Calculated properties

Calculations on I trapped at a vacancy of Rh in RhSi [Pnma, No. 62] with r2SCAN+rVV10 on rescaled r2SCAN geometries (remark: not checked against measurements; the lowest interstitial has a host atom off its site, which may take a high barrier to reach; the small cell strains the interstitial, raising its energy) yield a log10 of the vacancies per host atom needed to trap half of the I (100 °C) of -38.4, a log10 of the vacancies per host atom needed to trap half of the I (400 °C) of -21.4 and a log10 of the vacancies per host atom needed to trap half of the I (800 °C) of -13.4.